DFT results

Q: What does r2SCAN meta-GGA give for Pd4Zn3Al2 in C2/m?
A: The mean Pd Bader volume is 19.1 Å³, the mean Zn Bader volume is 12.2 Å³ and the mean Al Bader volume is 7.0 Å³.

Task: estimate the r2SCAN meta-GGA result for AgPdAuF<sub>6</sub> in P4<sub>2</sub>nm, No. 102.
Answer: mean Ag Bader volume 19.0 Å³, mean Pd Bader volume 11.5 Å³, mean Au Bader volume 21.3 Å³ and mean F Bader volume 13.9 Å³

Task: estimate the r2SCAN meta-GGA result for Mn<sub>2</sub>TaAl in Fm-3m, No. 225.
Answer: mean Mn Bader volume 14.8 Å³, mean Ta Bader volume 17.0 Å³ and mean Al Bader volume 11.4 Å³

Q: What does r2SCAN meta-GGA give for K<sub>3</sub>LiPd<sub>2</sub>O<sub>6</sub> in C2/m, No. 12?
A: The mean K Bader volume is 15.8 Å³, the mean Li Bader volume is 3.1 Å³, the mean Pd Bader volume is 11.7 Å³ and the mean O Bader volume is 12.6 Å³.

Task: estimate the r2SCAN+rVV10 result for Sn<sub>2</sub>AsSe in I4<sub>1</sub>/amd, No. 141.
Answer: mean Sn Bader volume 22.5 Å³, mean As Bader volume 26.5 Å³ and mean Se Bader volume 28.5 Å³

Task: estimate the r2SCAN meta-GGA result for K<sub>2</sub>BiF<sub>5</sub> in Pnma, No. 62.
Answer: mean K Bader volume 19.3 Å³, mean Bi Bader volume 17.8 Å³ and mean F Bader volume 16.5 Å³

Task: estimate the r2SCAN meta-GGA result for MgPt12In3 in P4/mmm.
Answer: mean Mg Bader volume 4.9 Å³, mean Pt Bader volume 17.6 Å³ and mean In Bader volume 12.7 Å³

Q: What does r2SCAN meta-GGA give for BaPdGa in P2<sub>1</sub>3, No. 198?
A: The mean Ba Bader volume is 29.3 Å³, the mean Pd Bader volume is 28.7 Å³ and the mean Ga Bader volume is 23.8 Å³.

Q: What does r2SCAN+rVV10 give for LaAuBi<sub>2</sub> in P4/nmm, No. 129?
A: The mean La Bader volume is 22.8 Å³, the mean Au Bader volume is 23.8 Å³ and the mean Bi Bader volume is 32.0 Å³.

Task: estimate the r2SCAN meta-GGA result for CaMg<sub>3</sub>Zn<sub>4</sub> in Pmma, No. 51.
Answer: mean Ca Bader volume 14.7 Å³, mean Mg Bader volume 8.1 Å³ and mean Zn Bader volume 29.2 Å³

Task: estimate the r2SCAN meta-GGA result for Ca2PuO6 in Pnnm.
Answer: mean Ca Bader volume 12.5 Å³, mean Pu Bader volume 12.6 Å³ and mean O Bader volume 17.3 Å³

Task: estimate the r2SCAN+U result for Cu<sub>3</sub>(TeO<sub>3</sub>)Cl<sub>3</sub> in P-1, No. 2.
Answer: mean Cu Bader volume 12.0 Å³, mean O Bader volume 13.1 Å³, mean Te Bader volume 18.9 Å³ and mean Cl Bader volume 26.9 Å³